Calculated properties

PBEsol gives P on O's site in wurtzite ZnO (space group P63mc) (neutral, 1 unpaired electron) a distance from P to Zn (the 3 nearest Zn) of 2.22 Å and a distance from P to Zn (the 4th nearest Zn) of 2.25 Å.